First-principles data

Compound & Case & Functional & Remark & Result \\
\hline
clean Al(111) & ordered monolayer of the carboxylic acid C12H24O3 (R-COOH → RCOO* + ½ H2, R = 11-hydroxyundecyl), grafting density 4.15 molecules/nm², 2 per simulation cell & rev-vdW-DF2 & - & gauche defect count of the molecular tails 0 per cell; average number of bonds to the surface 2 per molecule; mean d(O_mol–Al_surf) 1.93 Å \\
bare Cu(110) & ordered monolayer of the thiol C18H38S (R-SH → RS* + ½ H2, R = octadecyl), 3.72 molecules per nm², 1 per cell & rev-vdW-DF2 & without the metal adatoms that real thiolates bind & gauche defect count of the molecular tails 0 per cell; average number of bonds to the surface 2 per molecule; mean d(S_mol–Cu_surf) 2.24 Å \\
clean Re(0001) & ordered monolayer of the amine C4H11N (R-NH2 → RNH2*, R = butyl), grafting density 4.36 molecules/nm², 2 per simulation cell & rev-vdW-DF2 & - & gauche defect count of the molecular tails 0 per cell; average number of bonds to the surface 1 per molecule; mean d(N_mol–Re_surf) 2.30 Å \\
bare tetragonal SrTiO3(001), SrO-ended & ordered monolayer of the phosphonic acid C8H19O3P (R-PO(OH)2 → RPO3H* + H*, R = octyl, H* on a surface anion), grafting density 2.2 molecules/nm², 2 per simulation cell & rev-vdW-DF2 & protons moved, so the layer isn't quite the equation's product; includes a rearrangement of the surface & gauche defect count of the molecular tails 0 per cell; average number of bonds to the surface 5 per molecule; mean d(O_mol–Sr_surf) 2.61 Å \\
clean Rh(111) & ordered monolayer of the thiol C11H22S (R-SH → RS* + ½ H2, R = undec-10-enyl), grafting density 4.02 molecules/nm², 1 per simulation cell & rev-vdW-DF2 & - & gauche defect count of the molecular tails 0 per cell; average number of bonds to the surface 3 per molecule; mean d(S_mol–Rh_surf) 2.51 Å \\
bare WC(0001), ending in W & ordered monolayer of the carboxylic acid C5H10O2 (R-COOH → RCOO* + ½ H2, R = butyl), grafting density 4.55 molecules/nm², 1 per simulation cell & rev-vdW-DF2 & a carboxylate has bent over, and binds through its carbon too & gauche defect count of the molecular tails 0 per cell; average number of bonds to the surface 5 per molecule; mean d(O_mol–W_surf) 2.02 Å; mean d(C_mol–W_surf) 2.49 Å \\
bare rutile SnO2(110) & ordered monolayer of the phosphonic acid C11H26NO3P (R-PO(OH)2 → RPO3H* + H*, R = 11-aminoundecyl, H* on a surface anion), 3.11 molecules per nm², 2 per cell & rev-vdW-DF2 & sensitive to the slab's thickness; a proton has passed between the heads, so the equation gives their average form & gauche defect count of the molecular tails 0 per cell; average number of bonds to the surface 1.5 per molecule; mean d(O_mol–Sn_surf) 2.09 Å \\